Computed values

Pd5Cu (space group P-6m2) | r²SCAN | density of states within about 0.2 eV of the Fermi energy 1.569 states/eV per atom | G_Hill 41.32 GPa | aggregate Young's modulus Y (VRH) 115.1 GPa | stiffness matrix element C11 249.8 GPa | stiffness matrix element C12 171.6 GPa | stiffness matrix element C13 123.0 GPa
Hf3MoN3 (space group R3m), at 3 GPa | v2-sregTM | density of states within about 0.2 eV of the Fermi energy 0.708 states/eV per atom
BaMn₂NP (space group Cmcm, No. 63) | PBEsol (remark: not the ground state) | density of states within about 0.2 eV of the Fermi energy 0.764 states/eV per atom | spin polarization near EF -25.37 % | max. atomic spin moment ms 1.322 Bohr magnetons | MCA energy (positive for easy-axis anisotropy) -0.011 meV atom⁻¹ | magnetocrystalline anisotropy energy per unit volume (positive values favor an easy axis) -0.116 MJ/m³ | μ_orb of the most magnetic element 0.030 Bohr magnetons
BiSbSe₄ (space group C2/m, No. 12) | LDA | density of states within about 0.2 eV of the Fermi energy 0.435 states/eV per atom
ordered W₀.₆Mo₀.₄ (space group Fmmm, No. 69), uniaxially strained by -1.5% along [001] | LDA | density of states within about 0.2 eV of the Fermi energy 0.529 states/eV per atom | σ_uniaxial (tensile > 0) -5.807 GPa
Mo₂Al₃ (space group I4/mmm, No. 139), cell parameters taken from Fe₂Al₃ | r²SCAN (remark: doubtful) | density of states within about 0.2 eV of the Fermi energy 0.803 states/eV per atom
Ti2MnIr2PdSn2 (space group P-4m2) | PBEsol | density of states within about 0.2 eV of the Fermi energy 0.459 states/eV per atom
Ru3MoN2 (space group P3m1) | r2SCAN+rVV10 | density of states within about 0.2 eV of the Fermi energy 0.717 states/eV per atom
Zr₅Ta (space group P-62m, No. 189) | WC | density of states within about 0.2 eV of the Fermi energy 1.400 states/eV per atom
TaPt (space group Pm-3m, No. 221), cell parameters taken from TaCo | PBEsol+SOC | density of states within about 0.2 eV of the Fermi energy 1.177 states/eV per atom
EuCa₆ (space group R-3, No. 148), biaxially strained by -1.2% in the (0001) plane | HSE06 (remark: doubtful: the average over energy may be far from the value at the Fermi level itself, and can even change the other way) | density of states within about 0.2 eV of the Fermi energy 1.009 states/eV per atom
Au₄BSi (space group C2/m, No. 12) | AM05 | density of states within about 0.2 eV of the Fermi energy 0.279 states/eV per atom
β-WP₂, +1.2% shear, axes [100] and [001] | PBEsol | density of states within about 0.2 eV of the Fermi energy 0.182 states/eV per atom | elastic strain energy 1.073 meV atom⁻¹ | shearing stress (τ) 1.958 GPa
Ta₇Ni (space group Im-3m, No. 229) | HSE06 | density of states within about 0.2 eV of the Fermi energy 0.889 states/eV per atom
Y₄Al₅Zn (space group Amm2, No. 38) | PBEsol | density of states within about 0.2 eV of the Fermi energy 0.787 states/eV per atom
ZnSnS (space group P3m1, No. 156) | LDA | density of states within about 0.2 eV of the Fermi energy 0.331 states/eV per atom | mean Fermi velocity ⟨vF⟩ 8.570 10⁵ m/s
ScNbMn2 (space group P4/mmm) | r²SCAN | density of states within about 0.2 eV of the Fermi energy 1.123 states/eV per atom | spin polarization near EF -50.87 % | max. atomic spin moment ms 2.951 Bohr magnetons
CN (space group P6₃mc, No. 186) | TPSS | density of states within about 0.2 eV of the Fermi energy 0.430 states/eV per atom | mean Fermi velocity ⟨vF⟩ 5.204 10⁵ m/s
WMoIr₂Ni₄ (space group Amm2, No. 38) | HSE06 | density of states within about 0.2 eV of the Fermi energy 0.489 states/eV per atom
NiPd₅Si₃ (space group I-4m2, No. 119) | HISS | density of states within about 0.2 eV of the Fermi energy 0.339 states/eV per atom
bcc Al, external pressure of 10 GPa | AM05 | density of states within about 0.2 eV of the Fermi energy 0.384 states/eV per atom | mean Fermi velocity ⟨vF⟩ 15.82 10⁵ m/s
Si5C2Sn3 (space group Cm), at 10 GPa | r²SCAN | density of states within about 0.2 eV of the Fermi energy 0.169 states/eV per atom
Mg2Au2Ga (space group Fdd2) | r2SCAN+D4 | density of states within about 0.2 eV of the Fermi energy 0.298 states/eV per atom
TiTaRh5Pt (space group Pmm2) | PBEsol | density of states within about 0.2 eV of the Fermi energy 0.548 states/eV per atom | G_Hill 161.0 GPa | aggregate Young's modulus Y (VRH) 405.0 GPa | Poisson's ratio (Voigt–Reuss–Hill average) 0.258 | polycrystalline longitudinal sound velocity 5.982 km/s | polycrystalline transverse sound velocity 3.417 km/s
MgRuCo₂C (space group P4/mmm, No. 123), biaxially strained by +1.5% in the (001) plane | r²SCAN (remark: doubtful: the run may have ended in a false, metastable or unconverged electronic or spin state) | density of states within about 0.2 eV of the Fermi energy 0.840 states/eV per atom | spin polarization near EF -61.87 % | max. atomic spin moment ms 1.497 Bohr magnetons | μ_orb of the most magnetic element 0.055 Bohr magnetons | elastic strain energy 23.40 meV atom⁻¹ | mean biaxial stress (tension positive) 3.991 GPa
bcc Cr, (001) in-plane biaxial strain of +1%, no out-of-plane cell relaxation | LDA | density of states within about 0.2 eV of the Fermi energy 0.692 states/eV per atom | mean Fermi velocity ⟨vF⟩ 5.392 10⁵ m/s | elastic strain energy 4.856 meV atom⁻¹ | mean biaxial stress (tension positive) 6.911 GPa
Cu₂Sn (space group P6₃/mmc, No. 194) | vdW-DF-C09 | density of states within about 0.2 eV of the Fermi energy 0.280 states/eV per atom
FeCoNi₃ (space group Cmcm, No. 63) | SOGGA | density of states within about 0.2 eV of the Fermi energy 0.931 states/eV per atom | spin polarization near EF -69.01 % | max. atomic spin moment ms 2.708 Bohr magnetons
CsNaMgPb (space group Ama2), +1.5% uniaxial strain along [001] | PBEsol+D3(BJ) (remark: doubtful: the average over energy may be far from the value at the Fermi level itself, and can even change the other way) | density of states within about 0.2 eV of the Fermi energy 0.405 states/eV per atom
YRu₂Zn₃ (space group P6/mmm, No. 191) | HSE06 | density of states within about 0.2 eV of the Fermi energy 0.611 states/eV per atom
Cd₆Si₂NF (space group Fm-3m, No. 225), cell parameters taken from Ca₆Si₂NF | PBEsol+U | density of states within about 0.2 eV of the Fermi energy 0.440 states/eV per atom
Mn2GeIn (space group P4/mmm) | HSE06 | density of states within about 0.2 eV of the Fermi energy 0.357 states/eV per atom | spin polarization near EF -16.62 % | max. atomic spin moment ms 3.419 Bohr magnetons